Calculated properties

| formula | symmetry | system | method | remark | result |
|---|---|---|---|---|---|
| ordered In0.8Al0.2As0.8Sb0.2 | R3m | - | hybrid DFT (HSE06) | - | formation enthalpy -0.4 eV/atom |
| AuSbTe | C2/c | - | PET-OMat-S (machine-learned potential) | - | lowest optical phonon frequency at Γ (imaginary shown as negative) 36.47 cm^-1; lattice thermal conductivity at 300 K, averaged over x, y and z 1.392 W m-1 K-1; orientation-averaged phonon thermal conductivity at 300 K for isotopically pure material 1.396 W m-1 K-1 |
| RbTlSn2Cl6 | R3 | - | hybrid DFT (HSE06) | without LO-TO splitting | highest optical phonon frequency at Γ 268 cm^-1 |
| BiSbO4 | Cm | - | r²SCAN-L | - | theoretical band gap 2.3 eV |
| ordered NaInTe0.5Se1.5 | C2 | cell parameters taken from Ag2In2TeSe3 | MACE-MPA-0 (machine-learned potential) | - | lowest optical phonon frequency at Γ (imaginary shown as negative) 25.15 cm^-1 |
| MgMo2O4 | Fd-3m | - | DFT (r2SCAN) | - | DOS within ~0.4 eV of EF 0.474 states/eV per atom |
| ordered Mg0.5Hg0.5S | R-3m | (0001) plane strained biaxially by -0.5% | DFT (LDA) | - | average volume per atom 23 A^3/atom |
| ordered Ta0.5Nb0.5OBr2I | Cm | [001] axis strained uniaxially by +0.8% | r²SCAN+D3(BJ) | - | average volume per atom 28 A^3/atom |